Q: What does r2SCAN meta-GGA give for TaPd5 [Cmmm] (+2.4% biaxial strain in the (010) plane)?
A: The longest Ta–X distance (X = first-shell neighbor) is 2.865 angstrom and the out-of-plane strain ε⊥ for the (010) orientation is -2.846 %.